Simulation summary

At the DFT-PBE level, antimony replacing arsenic (site 2 of 5) in As5Ga4In [No. 8] (1 in every 15 substituted) shows a substitution energy of 0.66 eV. According to DFT-PBEsol, indium replacing silicon (site 2 of 2) in GeSi [No. 186] (1 in every 16 substituted) has a substitution energy of 0.89 eV. According to DFT-PBE, C substituting for N (site 3 of 4) in Sc5InN6 [Cmmm] (1 in 12) has a substitution energy of 3.39 eV. At the PET-OMat-S (machine-learned potential) level, potassium replacing barium in As2BaPt2Sr [No. 164] (1 in every 4 substituted) shows a substitution energy of 1.69 eV. According to DFT-PBE, oxygen replacing nitrogen (next to 3 Al and 1 Ga) in AlGa3N2P2 [No. 156] (1 in every 8 substituted) (remark: doubtful: it includes the strain energy of another functional's geometry) has a substitution energy of -1.73 eV. According to DFT-PBEsol, Al substituting for Sn (next to 1 Si and 3 Sn) in Sn2Si3 [C2/m] (1 in 12) has a substitution energy of -0.34 eV. At the DFT (r2SCAN) level, indium on a lattice site in germanium [No. 164] (1 in every 36 substituted) (remark: doubtful: it includes the strain energy of another functional's geometry) shows a substitution energy of 0.46 eV. According to DFT-PBE, Ti substituting for V in ZnV2O6 [C2] (1 in 8) has a substitution energy of 0.58 eV.